{"compound": "Cl on O's site in amorphous InGaZnO4 of low density (4.75 g/cm³)", "system": "mean over sites", "method": "HISS", "remark": "a learned potential made the glass; not checked against measurements; the sites that gave a value needn't be typical", "reaction energy of filling the O vacancy (negative if favourable) (from ½Cl2, charge 0 when empty and +1 when filled, Fermi level at the conduction band minimum) [eV]": -1.78, "reaction energy of filling the O vacancy (negative if favourable) (from ½Cl2, charge +2 when empty and +1 when filled, Fermi level at the conduction band minimum) [eV]": -3.17}
{"compound": "substitutional F on the O site in amorphous In-Ga-O (In:Ga = 1:5)", "system": "O site, d(Ga–O) = 1.87, 1.91, 1.92 Å in the defect-free cell", "method": "r²SCAN", "remark": "a learned potential made the glass; not checked against measurements; one site in one model; includes a lasting rearrangement of the glass", "reaction energy of filling the O vacancy (negative if favourable) (from ½F2, charge 0 when empty and +1 when filled, Fermi level at the conduction band minimum) [eV]": -4.67, "reaction energy of filling the O vacancy (negative if favourable) (from ½F2, charge +2 when empty and +1 when filled, Fermi level at the conduction band minimum) [eV]": -3.99}